Computed values

PET-OMat-S (machine-learned potential) predicts that a neutral cobalt-on-manganese antisite defect (Co_{Mn}) in Co2MnTi (space group Fm-3m) (32-atom cell, from the pure elements) has a defect formation energy of 0.7 eV.

DFT-PBEsol predicts that K substituting for Rb in RbAgF3 (space group I4/mcm) (1 in 6) has a substitution energy of 0.1 eV.